Calculated properties

formula  symmetry  case  method  remark  result
alpha-Al2O3  R-3c  Sb on Al's site, charge -3, spin 1/2, about C1 symmetry, nucleus: O with 4 Al at 1.82 to 2.00 Å, 3.0 Å from the atom with the most spin  PBEsol on HSE06 geometries  this charge is never the stable one  Fermi contact hyperfine coupling a_iso of ¹⁷O -104 MHz; oxygen-17 anisotropic hyperfine constant b, defined by A∥ = a + 2b -6.86 MHz; ¹⁷O nuclear quadrupole coupling e²Qq/h 2.09 MHz; net spin within the atom's Voronoi cell 0.081 electrons
Zn segregant at the Σ11 (113)[11̄0] STGB in fcc Ir  -  one solute atom per 0.86 nm²  RPBE  only its sign in r2SCAN was checked against measurements  change in ideal work of separation per segregant atom, Rice-Wang thermodynamic model, segregant at its most favourable site on either fracture surface (negative if embrittling) -1.02 eV
As in place of one N atom 4.3 Å below the TiN(100) surface  -  -  rev-vdW-DF2  run without spin, though it may be magnetic  signed vertical distance of As above the clean slab's top atoms -4.22 Å; As displacement from the ideal lattice site 0.07 Å; As–Ti NN distance 2.31 Å; AIM atomic charge q_As -1.11 e; maximum host-atom displacement 0.31 Å
dissociative attachment of a free electron to VCl₂ (gas phase, products VCl⁻ and Cl)  -  -  B2GP-PLYP-D3(BJ)//ωB97X-D3(BJ)  not checked against measurements  reaction threshold energy from thermochemistry at 0 K 3.65 eV
amorphous InGaZnO4 of low density (4.75 g/cm³)  -  Ga atom (bonded to 4 O at 1.81 to 1.88 Å), defect-free, quenched sample 2  LAK on r2SCAN geometries  such values missed their lab check; a learned potential made the glass  ⁷¹Ga C_Q -17.8 MHz
CH₃CHCH₂(ads) → CH₂CHCH₂(ads) + H(ads) on Si-terminated RhSi(011) (MnP type, axes b < a < c)  -  -  r2SCAN+rVV10//rev-vdW-DF2  not checked against measurements  energy of reaction with all species adsorbed separately -0.06 eV
wurtzite GaN with Ca on 16.7% of the cation sites and Si on 16.7% of the cation sites  -  stress-free, one quasi-random Ga32Ca8Si8N48 cell, lowest unconstrained path found for polarization reversal in 48 formula units  GGA-PBEsol  not checked against measurements  switching barrier Eb 80.9 meV per formula unit
NH₂ adsorbed on Ru(101̄5) with a precoverage of 5.9 C₂H₅ nm⁻²  -  1.35 nm² cell  rev-vdW-DF2  the layer has a lower arrangement that the search missed; the search may have missed a lower arrangement of the layer  shortest N–Ru bond length between adsorbate and surface 2.05 Å; N-H bond length of the adsorbed species 1.02 Å
amorphous In-Ga-Zn oxide (In:Ga:Zn = 4:1:1)  -  O atom (bonded to 4 In at 2.08 to 2.50 Å), defect-free, quenched sample 2  HSE06 on r2SCAN geometries  such values missed their lab check; a learned potential made the glass  ¹⁷O quadrupolar coupling constant C_Q -2.63 MHz
O_i in a-In-Ga-Zn-O (In:Ga:Zn = 10:1:1)  -  at a site where it rests at charge 0 as a peroxide ion, with O bonded to In at 2.09 Å, In at 2.24 Å, and O bonded to Zn at 2.06 Å, In at 2.14 Å, Fermi level at the conduction band minimum, against ½O2  HISS  a learned potential made the glass; not checked against measurements, and a related check on crystals missed; one site in one model  ΔEf (charge 0) 0.74 eV; ΔEf (charge -2) -1.67 eV
InAl7N8  Cm  Cr on In's site, an ordered alloy  DD-RSH-CAM  this method missed its lab check on levels  ZPL energy for electron capture by the +1 charge state 2.73 eV; Franck–Condon relaxation energy on electron trapping by the +1 charge state 1.01 eV; average phonon energy for electron capture in charge state +1 95 meV; lower bound on the Huang–Rhys factor S for electron capture in charge state +1 10.6; classical activation energy for non-radiative electron capture by a centre of charge +1 0.73 eV; luminescence peak if a centre of charge +1 captures an electron radiatively 1.72 eV
splitting of adsorbed SiHCl₃ into adsorbed SiCl₃ and one hydrogen adatom on the silicon-terminated (101̄1) plane of hexagonal MoSi₂  -  -  rev-vdW-DF2  DFT didn't follow the whole path  TS Si···H distance (bond cleavage) 1.54 Å; ν_imag of the transition state (magnitude, slab frozen) 106 1/cm; Bader charge on the adsorbate in the transition state (net) -0.12 e; ZPE difference between transition state and initial state -0.05 eV